DFT results

| formula | space group | system | theory | remark | result |
|---|---|---|---|---|---|
| the transition state of the gas-phase protolysis WH2Cl3 + H2 → WH3Cl2 + HCl | - | doublet path | ωB97X-D3(BJ) | - | W-Cl distance (breaking bond) 2.62 Å; W-Cl Mayer bond order (breaking bond) 0.50; H-H distance (breaking bond) 1.15 Å; H-H Mayer bond order (breaking bond) 0.22; W-H distance (forming bond) 1.77 Å; W-H Mayer bond order (forming bond) 0.65 |
| uncovered TiN(100) substrate | - | one impact of a neutral 25 eV H atom, at normal incidence, aim 0.1 Å from the highest Ti, passing 0.10 Å from Ti at depth 0.2 Å and 0.10 Å from N at depth 2.2 Å, slab at T = 0 K, depths relative to the highest host atom (positive below, negative above) | r2SCAN molecular dynamics | the pseudopotentials make the closest collision's repulsion too high; one trajectory, not a mean; leaves out the loss to the electrons, which may be larger | kinetic energy of the projectile (at 5.5 fs) 24.82 eV; kinetic energy of the projectile (at 6.4 fs) 24.30 eV |
| cubic Ge | Fd-3m | brittle cleavage along a (111) sheet of Sn solutes occupying Ge lattice sites, Γ_Sn = 1.79 nm⁻² (1 per 4 primitive 2D cells), cell charge q = 0, cleaved between atomic planes spaced by 2.46 Å | r²SCAN | - | rigid separation energy (at a rigid opening of 2.2 Å) 2.261 J/m²; rigid separation energy (rigidly separated, far apart) 2.387 J/m² |
| AlN in the NaCl (B1) structure containing 25% calcium and 25% germanium on the metal sites | - | relaxed lattice parameters and positions (zero stress), one Al24Ca12Ge12N48 SQS, no configurational averaging | HSE06 on r2SCAN+rVV10 geometries | the same calculation in r2SCAN+rVV10 missed its lab check | energy relative to the wurtzite phase 386.2 meV per formula unit |